Calculated properties

PdAl12 (space group Cmmm)
functional: r2SCAN
cell volume per atom: 16.3 Å3/atom

cubic SrPd3 (space group Pm-3m, cubic)
functional: r2SCAN
D_calc: 9.09 g/cm^3
E_hull (compound itself excluded from the hull): 169 meV/atom
cohesion energy: 3.89 eV atom⁻¹
D(EF): 0.66 per eV per atom